Calculated properties

Formula, Symmetry, System, Method, Remark, Substitutional energy [eV]
beta′-Mg₉Si₅, -, "substitutional Ga impurity at the Si site (GaSi) (site 2 of 3), sublattice concentration 1/10", DFT-HSE06, -, 0.28
rhombohedral RuBi₂CaO₆, "R3, no. 146", "substitutional Pb impurity at the Bi site (PbBi) (site 1 of 2), sublattice concentration 1/6", MACE-MPA-0 (machine-learned potential), -, 0.06
monoclinic AuRbI₄O₁₂, "C2, no. 5", "substitutional Sn impurity at the I site (SnI) (site 1 of 2), sublattice concentration 1/8", DFT (LDA), doubtful: it includes the strain energy of another functional's geometry, -1.73
Zr₂La₂O₇ pyrochlore, -, "substitutional Sc impurity at the La site (ScLa), sublattice concentration 1/8", r2SCAN+D3(BJ), doubtful: it includes the strain energy of another functional's geometry, 0.77
orthorhombic AlCo₈TaTi₂, "Pmm2, no. 25", "substitutional Zr impurity at the Ti site (ZrTi) (next to 2 Al, 12 Co and 2 Ti), sublattice concentration 1/4", MACE-MPA-0 (machine-learned potential), -, -0.09
trigonal TiSi₂, "P3₂12, no. 153", "substitutional Pb impurity at the Si site (PbSi), sublattice concentration 1/18", DFT-PBEsol, -, 2.47
A15 AuV₃, -, "substitutional Co impurity at the Au site (Co_Au), sublattice concentration 1/8", PET-OMat-S (machine-learned potential), -, -0.44
YAG (Al₅Y₃O₁₂), "Ia-3d, no. 230", "substitutional Hf impurity at the Y site (HfY), sublattice concentration 1/12", AM05, doubtful: it includes the strain energy of another functional's geometry, 2.47
orthorhombic AlRu₂LaO₆, "Pmn2₁, no. 31", "substitutional Ba impurity at the La site (BaLa), sublattice concentration 1/4", DFT-PBEsol, -, 2.68
tetragonal Sn₂Rh, "I4/mcm, no. 140", "substitutional As impurity at the Sn site (AsSn), sublattice concentration 1/16", r2SCAN+rVV10, -, 0.51
tetragonal ZnRh₄Hf₅, "P4/mmm, no. 123", "substitutional Zr impurity at the Hf site (ZrHf) (site 1 of 3), sublattice concentration 1/20", r2SCAN+D3(BJ)+SOC, doubtful: it includes the strain energy of another functional's geometry, 0.18
Ta, Im-3m, "Hf substituting for Ta, 1 in 32", PET-OMat-S (machine-learned potential), -, 0.44
tetragonal TiZrHf₂N₄, "P4/mmm, no. 123", "substitutional C impurity at the N site (CN) (next to 4 Hf and 2 Zr), sublattice concentration 1/16", SOGGA, doubtful: it includes the strain energy of another functional's geometry, 1.90
monoclinic CrTa₂S₅Se, "Cm, no. 8", "substitutional Bi impurity at the Se site (BiSe), sublattice concentration 1/4", PET-OMat-S (machine-learned potential), doubtful: it includes the strain energy of another functional's geometry, 1.72
rhombohedral MoW₂Ta₂, "R-3m, no. 166", "substitutional Hf impurity at the W site (HfW), sublattice concentration 1/14", DFT-PBEsol, -, 0.58
monoclinic Al₃CoTi₄, "Cm, no. 8", "substitutional Pt impurity at the Co site (PtCo), sublattice concentration 1/5", DFT (LDA), doubtful: it includes the strain energy of another functional's geometry, -1.28
rhombohedral MnBi₂ZnO₆, "R3, no. 146", "substitutional Al impurity at the Zn site (AlZn), sublattice concentration 1/4", DFT-HSE06, -, -4.35
enargite Cu₃AsS₄, -, "substitutional Co impurity at the As site (CoAs), sublattice concentration 1/4", r2SCAN+rVV10, -, -0.25
beta-Y₂NCl₃, -, "substitutional I impurity at the Cl site (ICl) (site 2 of 3), sublattice concentration 1/18", SCAN+rVV10, doubtful: it includes the strain energy of another functional's geometry, 1.80
cubic Al₁₂Mn, "Im-3, no. 204", "substitutional Pb impurity at the Al site (PbAl), sublattice concentration 1/24", r2SCAN+rVV10, -, 1.59
Ti5Si3, P63/mcm, "Rh substituting for Ti (8-fold site), 1 in 20", PET-OMAD-S (machine-learned potential), -, -0.19
tetragonal ZnCdMg₆S₈, "P4/mmm, no. 123", "substitutional Bi impurity at the S site (BiS) (next to 6 Mg), sublattice concentration 1/16", vdW-DF2, doubtful: it includes the strain energy of another functional's geometry, 4.85
cubic IrMgNaH₆, "F-43m, no. 216", "substitutional Sn impurity at the Ir site (SnIr), sublattice concentration 1/4", MACE-MPA-0 (machine-learned potential), -, 5.91
cubic Ta₄SiSe₈, "F-43m, no. 216", "substitutional As impurity at the Si site (AsSi), sublattice concentration 1/4", DFT-HSE06, -, -0.01
face-centered cubic Pd, -, "substitutional vanadium impurity, sublattice concentration 1/27", r2SCAN+SOC, -, -1.77
tetragonal Al₃CuNiCo, "P4mm, no. 99", "substitutional Fe impurity at the Ni site (FeNi), sublattice concentration 1/4", DFT-HSE06, doubtful, 1.23
cubic Sc₄C₃, "I-43d, no. 220", "substitutional As impurity at the C site (AsC), sublattice concentration 1/12", DFT-PBEsol, -, -0.11
monoclinic ZnAg₂SiS₄, "Pc, no. 7", "substitutional As impurity at the S site (AsS) (site 2 of 4), sublattice concentration 1/16", PET-OMat-S (machine-learned potential), -, 1.73
orthorhombic GeSe, -, "substitutional Bi impurity at the Se site (BiSe), sublattice concentration 1/16", DFT-HSE06, doubtful: it includes the strain energy of another functional's geometry, 1.94
orthorhombic GaZn₃Ag₄Ba₂, "C222, no. 21", "substitutional Li impurity at the Ag site (LiAg) (site 1 of 3), sublattice concentration 1/12", r2SCAN+SOC, doubtful: it includes the strain energy of another functional's geometry, 0.17
tetragonal Ni₇Pt₂Fe₃, "P4/mmm, no. 123", "substitutional Co impurity at the Ni site (CoNi) (next to 4 Fe and 8 Ni), sublattice concentration 1/28", PET-OMat-S (machine-learned potential), -, 0.13
tetragonal BiIn₂Mg, "P4/mmm, no. 123", "substitutional Ge impurity at the In site (GeIn), sublattice concentration 1/16", DFT-HSE06, doubtful, 0.49